DFT results

Task: estimate the RPBE on r2SCAN+rVV10 geometries result for a short-circuited W(110)/Hf0.5Zr0.5O2(001)/W(110) capacitor with a polar Pca2_1 film (8 cation planes thick, ordered alloy, bcc W strained to fit the film, abrupt single-domain model, polarization counted from cubic fluorite, with 1/2 O added and 1/2 H added for each outermost cation at its top interface, polarized away from the top interface) (remark: not checked against measurements; includes any change in the interface's reconstruction).
Answer: energy change from the stoichiometric interface (relative to O2 and H2 at 0 K, uncorrected) -3.64 eV per OH added

Q: What does PBEsol with a finer k-mesh on r2SCAN+rVV10 geometries give for a short-circuited Ru(0001)/Hf0.5Zr0.5O2(111)/Ru(0001) capacitor with a polar Pca2_1 film (6 cation planes thick, ordered alloy, hcp Ru strained to fit the film, abrupt single-domain model, polarization counted from cubic fluorite, with 1/2 O added and 1/2 H added for each outermost cation at its top interface, polarized toward the top interface) (remark: not checked against measurements; the film became distorted at an interface; includes any change in the interface's reconstruction)?
A: The energy change from the stoichiometric interface (relative to O2 and H2 at 0 K, uncorrected) is -3.26 eV per OH added.

Q: What does r2SCAN+rVV10 give for a short-circuited Mo(110)/Hf0.5Zr0.5O2(001)/Mo(110) capacitor with a polar Pca2_1 film (8 cation planes thick, ordered alloy, bcc Mo strained to fit the film, abrupt single-domain model, polarization counted from cubic fluorite, with 1/2 O added and 1/2 H added for each outermost cation at its top interface, polarized away from the top interface) (remark: not checked against measurements; includes any change in the interface's reconstruction)?
A: The energy change from the stoichiometric interface (relative to O2 and H2 at 0 K, uncorrected) is -4.72 eV per OH added.